Simulation summary

Task: estimate the ωB97X-D3(BJ) result for gaseous Si(CF3) (name: (trifluoromethyl)silicon).
Answer: R_Si–C 1.966 angstrom

Task: estimate the ωB97X-D3(BJ) result for gaseous SiMe2I2⁻ (doublet, anion of: diiododimethylsilane).
Answer: r(Si-C) (center to ligand) 1.895 angstrom, r(Si-I) (center to ligand) 2.700 angstrom, C-Si-C bond angle 106 °, C–Si–I angle 98 ° and I-Si-I bond angle 154 °

Q: What does ωB97X-D3(BJ) give for gaseous SiEtCl2⁻ (singlet, anion of: dichloro(ethyl)silicon)?
A: The r(Si-C) (center to ligand) is 1.930 angstrom, the r(Si-Cl) (center to ligand) is 2.218 angstrom, the C–Si–Cl angle is 97 ° and the Cl-Si-Cl bond angle is 98 °.

Task: estimate the ωB97X-D3(BJ) result for the transition state of the gas-phase ligand exchange Rh(CH2CHCH2)3 + SiH3N(CH3)2 → Rh(CH2CHCH2)2(N(CH3)2) + SiH3CH2CHCH2 (singlet path, step 1 of 2).
Answer: d(Si–C) for the bond formed by the reaction 2.18 angstrom and Mayer bond order of the new Si–C bond made by the reaction 0.61

Task: estimate the PBE0-D3(BJ) result for gaseous Si(iBu)(NMe2)3.
Answer: central-atom-to-ligand Si-C distance 1.878 angstrom, central-atom-to-ligand Si-N distance 1.729 angstrom, IAO charge on the central Si 1.40 e and Q_Bader of the central Si 3.07 e

Q: What does B3LYP-D4/C-PCM give for the first transition state in the aqueous cleavage of the Si-C bond of Si(OSiH3)2(OH)-CH3 (a cluster model of a low-k organosilicate) by F⁻ (3 further explicit waters, etchant at 1 mol/L, associative path; at this point: Si-F forms)?
A: The distance between the central Si and the leaving C is 1.855 angstrom, the imaginary-mode frequency νi (magnitude) is 129 cm-1, the r(Si–F, forming) is 2.233 angstrom and the angle of the bond being formed to the leaving-group bond is 84 °.

Task: estimate the B3LYP-D4/C-PCM result for the second transition state in the aqueous cleavage of the Si-C bond of SiF3-CH3 (a cluster model of a low-k organosilicate) by water (4 further explicit waters, in pure water, associative path; at this point: H transfer).
Answer: distance between the central Si and the leaving C 1.859 angstrom and imaginary-mode frequency νi (magnitude) 213 cm-1

Task: estimate the ωB97X-D3(BJ) result for gaseous SiEt(OMe) (name: ethyl(methoxo)silicon).
Answer: r(Si-C) (center to ligand) 1.893 angstrom, R_Si–O 1.655 angstrom and C–Si–O angle 99 °